Simulation summary

compacted amorphous SiO2, reaction Si-O + NH3 → Si-NH2 + H-O of one molecule with one Si-O bond, typical-bond average, N = 3 by r2SCAN+rVV10 (remark: barely checked against measurements; the glass is a bond-switching model; probably about 0.2 eV too low, to judge by coupled cluster on molecules; at some sites the attacked bond doesn't fully break; at some sites a higher saddle may lie on the way) => transition-state energy (relative to the free gas and the empty glass) 2.35 eV
clean Ta(110) single-crystal surface, ordered monolayer of the carboxylic acid C13H23F3O2 (R-COOH → RCOO* + ½ H2, R = 12,12,12-trifluorododecyl) by BEEF-vdW on rev-vdW-DF2 geometries (remark: this kind of calculation missed its lab check; at one density or more, a carboxylate has bent over, and binds through its carbon too) => packing density with the lowest energy per molecule (out of 3.26, 3.72 and 4.35) 3.26 molecules/nm²
amorphous ternary oxide containing indium and gallium in a mole ratio of 3 to 1, H atom (neighbours In at 1.86 Å (which has 5 O), In at 1.91 Å (4 O); nearest O at 2.37 and 2.58 Å) at an O vacancy holding one H (charge +1; as H on metal; the missing O was bonded to 3 In and 1 Ga; nearest metals In at 2.0 Å, In at 2.1 Å, Ga at 2.1 Å, In at 2.7 Å and Ga at 3.7 Å) by r²SCAN (remark: such values missed their lab check, which had only other elements; a learned potential made the glass) => quadrupole coupling C_Q of ²H 0.039 MHz, field-gradient asymmetry η 0.76
reaction Ni(Me-amd)2(g) + 4 AlH3(N(CH3)3)(g) → NiAl3(s) + AlH2(Me-amd)(g) + CH3NC(CH3)NCH2(g) + 4 N(CH3)3(g) + 11/2 H2(g), Me-amd: N,N'-dimethylacetamidinate by optB88-vdW//rev-vdW-DF2 (remark: this method missed its lab check, putting depositions too far uphill) => electronic reaction energy -1.17 eV, reaction free energy with each gas at 1 bar (200 °C) -5.44 eV, reaction free energy with each gas at 1 bar (300 °C) -6.25 eV, reaction free energy with each gas at 1 bar (400 °C) -7.06 eV
H-containing amorphous SiOCN (11 at.% H, simulated as Si40O40N18C10H14), reaction Si-N + H2S → Si-SH + H-N of one molecule with one Si-N bond, single representative site, d(Si–N) = 1.81 Å, attacked Si coordination: 2 O + 2 N, leaving N coordination: 3 Si, ∠Si–N–Si = 106° and 127° to the breaking bond by r2SCAN+rVV10 (remark: not checked against measurements; the glass is a bond-switching model) => energy of the molecule beside the bond before it reacts (relative to the free gas and the empty glass) -0.40 eV
aqueous ligand exchange [Ru(H2O)6]²⁺ + I⁻ → [RuI(H2O)5]⁺ + H2O by ωB97M-V/C-PCM//B3LYP-D4 with no outer waters (remark: the same calculation in ωB97M-V/SMD missed its lab check) => log10 of the binding constant at 25 °C 6.1
amorphous InGaZnO4 (a-InGaZnO4), Ga atom (bonded to 4 O; 3.35 Å from the defect) at interstitial H (charge +1; as a hydroxyl; nearest metals Ga at 2.5 Å, Ga at 2.5 Å, In at 2.8 Å, In at 2.8 Å and Ga at 3.2 Å) by LAK on r2SCAN geometries (remark: such values missed their lab check; a learned potential made the glass; includes a lasting rearrangement of the glass) => quadrupole coupling C_Q of ⁷¹Ga 27.7 MHz
bare wurtzite ZnO(10-10), F atom (in ClF2; bonded to Cl) of reacted ClF3 (split into ClF2 (on O and Zn) and F (on Zn)), coverage 0.75 per nm² by r2SCAN on r2SCAN+rVV10 geometries (remark: other products may be lower) => Bader charge of F (ground state) -0.50 e
third transition state in the aqueous oxidation of the Si-C bond of Si(OH)F2-CH2SiH3 (a cluster model of SiC or SiCO) by H2O2 with F⁻, 3 further explicit waters, etchant at 1 mol/L, its parts already together, multistep oxidation; at this point: C-O forms, Si-C breaks, O-O breaks and H transfer by ωB97M-V/SMD//B3LYP-D4 (remark: probably too high, as this functional overestimates saddles with a long O-O bond) => Si-C Wiberg bond order (bond to the leaving group) 0.51, intrinsic atomic orbital charge on the central Si 1.87 e, intrinsic atomic orbital charge on the leaving C -1.02 e
HfSiO4 (I41/amd), Ti on Hf's site next to a vacancy of O, charge -2, spin 1, about Cs symmetry, nucleus: Ti with 6 O at 2.21 to 2.55 Å, part of the defect and with the most spin by HSE => net spin on the atom (in its Voronoi cell) 1.653 electrons, net s spin on the atom (in its PAW sphere) 0.009 electrons, net p spin on the atom (in its PAW sphere) 0.011 electrons, net d spin on the atom (in its PAW sphere) 1.490 electrons
ruthenium (Ru) (#194), Ti on one Ru site paired with Cl displaced from the center of a second, vacant Ru site, supercell of 96 sites, pair distance 3.71 Å, ideal sites 4.27 Å apart, 3 shared host neighbours, Cl with 3 neighbouring Ru by r²SCAN => change in the relaxation volume on pairing 0.2 Å³, largest displacement of a host atom 0.08 Å, Bader charge of Ti 1.43 e, shortest Ti-Ru distance 2.65 Å, displacement of Ti off the lattice site 0.02 Å, Bader charge of Cl -0.46 e
aqueous conversion of [RuO2(C3H3O4)(OH)(H2O)] (trigonal bipyramidal, triplet, ligand bound by 1 carboxyl O, protonated at carboxyl O) to [RuO2(C3H4O4)(OH)2] (trigonal bipyramidal, singlet, ligand bound by 1 carboxyl O, protonated at carboxyl O ×2), balanced by liquid water; ligand, in any protonation state: malonate by ωB97M-V/SMD//B3LYP-D4 with no outer waters (remark: not checked against measurements) => standard Gibbs energy change at 25 °C 19.5 kJ/mol
Mg diffusion along the Σ3 (111)[1-10] symmetric tilt grain boundary in fcc Al by RPBE (remark: the same calculation in r2SCAN missed its lab check) => activation energy including any defect formation (along [1-10]) 1.11 eV, activation energy including any defect formation (along [11-2]) 1.11 eV, activation energy in the easiest direction minus the bulk's -0.07 eV, activation energy in the easiest direction minus the bulk's, plus the segregation energy -0.10 eV
amorphous Ga-Zn oxide (Ga:Zn = 2:1), O atom (bonded to 2 Ga and 2 Zn at 1.96 to 2.09 Å), defect-free, quenched sample 4 by LAK on r2SCAN geometries (remark: such values missed their lab check; a learned potential made the glass) => quadrupole coupling C_Q of ¹⁷O 1.85 MHz
fluorine-doped 2H-MoSe2 (P63/mmc) at a doping concentration of 2.0×10²¹ cm⁻³ (6.25% of Se sites), bulk vdW solid, neutral dopant array, undoped-host lattice parameters from r2SCAN+rVV10, site point group m, SOC off by TASK on r2SCAN+rVV10 geometries (remark: not checked against measurements; another form is close in energy, and other methods may prefer it) => shift on doping of the lowest level into which the conduction band edge splits (majority spin) -0.204 eV, spectral weight of the lowest level into which the conduction band edge splits (majority spin) 13 %, shift on doping of the second-lowest level into which the conduction band edge splits (majority spin) -0.044 eV, spectral weight of the second-lowest level into which the conduction band edge splits (majority spin) 23 %, shift on doping of the third-lowest level into which the conduction band edge splits (majority spin) 0.050 eV, spectral weight of the third-lowest level into which the conduction band edge splits (majority spin) 22 %
(2×1)-reconstructed Si(100) surface with each dimer bearing one H and one OH, the latter always on the same side of the row, and then 3.4 × 10¹⁴ cm⁻² of F put in place of OH, recoil ejection of SiF from the surface, COM kick to SiF along the outward normal, E_recoil = 8.666 eV, 3 Si-Si bonds to slab, group's Si at depth 1.51 Å from topmost atom, A_cell = 1.18 nm², T = 0 K, one run by r2SCAN molecular dynamics => rise of the SiF (at 100.3 fs) 3.51 Å, rise of the SiF (at 125.8 fs) 4.00 Å, rise of the SiF (at 155.8 fs) 4.50 Å